DFT results

r²SCAN+rVV10 predicts that a freestanding sheet of ZnSnS2 (parallel bilayer, S-on-S stacking) has a density of electronic states g(E) within roughly 0.2 eV on either side of the Fermi level of 0.239 states/eV per atom and an adhesion energy between the two layers of 0.350 J/m².
HSE06+D3(BJ) gives a freestanding sheet of Co2AsTe2 (2L, θ = 180°, Te atop Co) a density of electronic states g(E) within roughly 0.2 eV on either side of the Fermi level of 0.165 states/eV per atom.
r²SCAN+D3(BJ) predicts that a freestanding sheet of Ni2AsSe2 has a density of electronic states g(E) within roughly 0.2 eV on either side of the Fermi level of 0.451 states/eV per atom.